Simulation summary

| compound | space group | case | functional | lowest optical phonon at the zone centre (negative if imaginary) [cm⁻¹] |
|---|---|---|---|---|
| orthorhombic La2Ir2Ni | Immm | +1.5% isotropic strain within the (001) plane | r²SCAN | 62.76 |